Simulation summary

HSE06 hybrid DFT run on Ti3Ga (Cmcm) finished: calculated band gap = 0.0 eV
PBEsol+DMFT run on PdWTe₃Se (P3m1, #156) finished: calculated band gap = 0.0 eV